First-principles data

TASK run on MgAg2SiTe3S [P1] finished: CBM effective mass = 0.41 m₀
r2SCAN meta-GGA run on Sr3GeO [Pnma], -0.75% biaxial strain in the (001) plane finished: CBM effective mass = 0.18 m₀
r2SCAN meta-GGA run on Cs3TaO4 [Imm2] finished: CBM effective mass = 0.52 m₀
r2SCAN meta-GGA run on SrCaSn2O6 [P4/mmm] finished: CBM effective mass = 0.23 m₀
TASK run on YZn2SbO6 [R3] finished: CBM effective mass = 0.38 m₀
rev-vdW-DF2 run on C6H4N2Se [P21/c], at 3 GPa (remark: doubtful) finished: CBM effective mass = 2.51 m₀
optPBE-vdW run on Cs2KMoF6 [Fm-3m] (remark: doubtful) finished: CBM effective mass = 5.73 m₀
GLLB-SC run on AlB2N3 [Cm], 3 GPa finished: CBM effective mass = 0.97 m₀
rVV10 run on GeH2I2 [C2/m] (remark: doubtful: it relaxed to a cell whose proportions differ from the given one's by over 8%) finished: CBM effective mass = 0.33 m₀
DFT-LDA run on RbCl [R3m] finished: CBM effective mass = 0.42 m₀; vs observed: RbCl (Fm-3m): electron mass = 1.038 m_e (polaron mass, low temperature, cyclotron resonance)
DFT-LDA run on SnZnHf2O6 [R3] finished: CBM effective mass = 1.23 m₀
GGA-PBEsol run on Zn3Hg3S5Se [P1] finished: CBM effective mass = 0.07 m₀
r2SCAN meta-GGA run on NaIBr6 [P-1] finished: CBM effective mass = 0.88 m₀
AK13 run on BaSrScNbO6 [R3] (remark: doubtful) finished: CBM effective mass = 0.85 m₀
HSE06 hybrid DFT run on Sr2AuAsO6 [C2/m], +1.5% (010) biaxial strain finished: CBM effective mass = 2.69 m₀
mBJ run on Li7VO6 [R3] (remark: doubtful) finished: CBM effective mass = 3.99 m₀
GGA-PBEsol run on CuCd2ScTe4 [Aem2] finished: CBM effective mass = 0.28 m₀
GGA-PBEsol run on AlGaS2Te [Pmm2], sheared by +3% between the [100] and [001] axes (remark: doubtful) finished: CBM effective mass = 0.45 m₀
r2SCAN meta-GGA run on Cs4ZnCdSb2H2 [Pm], -1% [001] uniaxial strain finished: CBM effective mass = 0.40 m₀
PBEsol+D3(BJ) run on GaAl4P2As3 [I-4m2] (remark: doubtful) finished: CBM effective mass = 0.32 m₀
r2SCAN meta-GGA run on SrCa2N2 [P-3m1] finished: CBM effective mass = 0.28 m₀
LDA (VWN) run on MgGeO2 [I4mm] finished: CBM effective mass = 0.73 m₀
r2SCAN meta-GGA run on W2AlInS8 [C2/m], C2/m-ordered, unlike-pair fraction 100% finished: CBM effective mass = 0.74 m₀
vdW-DF3-opt2 run on MgIn2S4 [R-3m] finished: CBM effective mass = 0.16 m₀